Simulation summary

amorphous ternary oxide containing gallium and zinc in a mole ratio of 1 to 1, Ga atom (bonded to 5 O; 3.27 Å from the defect) at an O vacancy (charge 0; the missing O was bonded to 3 Ga; nearest metals Ga at 1.5 Å, Ga at 1.7 Å, Ga at 2.7 Å, Zn at 3.1 Å and Zn at 3.2 Å); r2SCAN (remark: not checked against measurements; a learned potential made the glass; with the core hole its sign may differ); initial-state contribution to the Ga 1s binding energy shift from the average over Ga atoms in the defect-free film -0.14 eV; ΔEB(Ga 1s, initial state) with respect to the same site in the defect-free cell -0.23 eV
amorphous Ga2O3, Ga atom (bonded to 5 O; 3.69 Å from the defect) at interstitial H (charge +1; as a hydroxyl; nearest metals Ga at 2.3 Å, Ga at 2.3 Å, Ga at 2.8 Å, Ga at 2.8 Å and Ga at 3.2 Å); r2SCAN (remark: not checked against measurements; a learned potential made the glass; without the cell's charged background, about 0.2 eV higher per unit of positive charge; with the core hole its sign may differ); initial-state contribution to the Ga 1s binding energy shift from the average over Ga atoms in the defect-free film -0.48 eV; ΔEB(Ga 1s, initial state) with respect to the same site in the defect-free cell 0.04 eV